Formula & Symmetry & Case & Method & Minimum Se–Al interatomic distance in charge state +1 [Å] & off-center distance of the Se dopant, charge state +1 [Å] \\
\hline
InAl7N8 & Cm & Se on N's site, an ordered alloy, on the 2a site with 4 Al neighbours at a mean 1.94 Å & DD-RSH-CAM & 2.33 & 0.12 \\